Ga3PtY4 (Imm2), at 1 gigapascals | mBEEF | DOS near EF (about ±0.2 eV) 0.644 states/eV per atom
InV3 (P4/mmm), at the lattice parameters of Nb3In | r2SCAN+SOC | DOS near EF (about ±0.2 eV) 1.270 states/eV per atom | mean magnitude of the group velocity on the Fermi surface 1.789 10⁵ m/s
Fe3Al2Si (P-3m1), +2% biaxial strain in the (0001) plane, other dimensions held | r²SCAN (remark: doubtful) | DOS near EF (about ±0.2 eV) 0.800 states/eV per atom | spin polarization around the Fermi energy -67.43 % | max. atomic spin moment ms 1.011 μ_B | E(ε) − E(0) 11.26 meV/atom | mean in-plane stress (negative in compression) 7.594 GPa
Sc4Ga3Ge (Pmm2) | PBEsol | DOS near EF (about ±0.2 eV) 0.793 states/eV per atom
LuIrAl (P-62m), -3.6% biaxial strain in the (0001) plane | r2SCAN+SOC | DOS near EF (about ±0.2 eV) 0.678 states/eV per atom | mean in-plane stress (negative in compression) -2.879 GPa
cubic perovskite BaNbO3 (Pm-3m), -2% biaxial strain in the (110) plane | PBEsol | DOS near EF (about ±0.2 eV) 0.235 states/eV per atom | E(ε) − E(0) 11.54 meV/atom | mean in-plane stress (negative in compression) -6.952 GPa
C3Si5 (P-4m2) | LDA (remark: doubtful) | DOS near EF (about ±0.2 eV) 0.239 states/eV per atom
Cu4Ga2HfSc (P4/mmm) | LDA (remark: doubtful: it relaxed to a cell whose proportions differ from the given one's by over 8%) | DOS near EF (about ±0.2 eV) 0.568 states/eV per atom
FeLu4Zn3 (P4/mmm) | r²SCAN | DOS near EF (about ±0.2 eV) 0.627 states/eV per atom
Fe2MnNi (Fm-3m) | PBEsol+SOC | DOS near EF (about ±0.2 eV) 1.584 states/eV per atom | max. atomic spin moment ms 2.596 μ_B | maximum absolute local orbital moment 0.071 μ_B
C2GeHf2Sn (I-4m2) | HSE06 | DOS near EF (about ±0.2 eV) 0.310 states/eV per atom
Sc2FeVO6 (R3), -2.4% biaxial strain in the (0001) plane | PBEsol (remark: doubtful) | DOS near EF (about ±0.2 eV) 0.365 states/eV per atom | spin polarization around the Fermi energy -100 % | max. atomic spin moment ms 3.399 μ_B | E(ε) − E(0) 13.93 meV/atom | mean in-plane stress (negative in compression) -8.992 GPa
AlAu6In (P4/mmm), at the lattice parameters of Pt6InAl | HSE12s | DOS near EF (about ±0.2 eV) 0.293 states/eV per atom
Al5Rh2Ta (I4/mmm) | BLYP | DOS near EF (about ±0.2 eV) 0.170 states/eV per atom
GaB2 (P6/mmm) | PBEsol | DOS near EF (about ±0.2 eV) 0.157 states/eV per atom | mean magnitude of the group velocity on the Fermi surface 15.83 10⁵ m/s
NbRh2 (Fd-3m), at the lattice parameters of NbCo2 | PBEsol | DOS near EF (about ±0.2 eV) 1.127 states/eV per atom | G_Hill 232.3 GPa | VRH Young's modulus 621.7 GPa | C11 869.5 GPa | C12 524.6 GPa | C44 283.6 GPa
Cu2PtTa (Pmmn) | PBEsol | DOS near EF (about ±0.2 eV) 0.441 states/eV per atom
CoGaMn (I4mm) | rMS-RPBEl | DOS near EF (about ±0.2 eV) 0.206 states/eV per atom | mean magnitude of the group velocity on the Fermi surface 8.092 10⁵ m/s | spin polarization around the Fermi energy 80.16 % | max. atomic spin moment ms 3.542 μ_B
NbReS4 (R3m) | v2-sregTM | DOS near EF (about ±0.2 eV) 0.645 states/eV per atom
Al3FeRh2 (P4/mmm) | HSE06 (remark: doubtful: the average over energy may be far from the value at the Fermi level itself, and can even change the other way) | DOS near EF (about ±0.2 eV) 0.165 states/eV per atom
1T-HfTe2 (P-3m1), +1.6% uniaxial strain along [11-20], other dimensions held | rev-vdW-DF2 | DOS near EF (about ±0.2 eV) 0.279 states/eV per atom | mean magnitude of the group velocity on the Fermi surface 4.320 10⁵ m/s | E(ε) − E(0) 1.620 meV/atom | uniaxial tensile stress (negative in compression) 1.168 GPa
bcc chromium | optPBE-vdW | DOS near EF (about ±0.2 eV) 0.732 states/eV per atom | mean magnitude of the group velocity on the Fermi surface 5.153 10⁵ m/s
HgSe2 (Fm-3m), at the lattice parameters of ZnSe2 | PBEsol | DOS near EF (about ±0.2 eV) 0.637 states/eV per atom | mean magnitude of the group velocity on the Fermi surface 7.552 10⁵ m/s
NbAg3 (P4/nmm) | revTPSS | DOS near EF (about ±0.2 eV) 0.509 states/eV per atom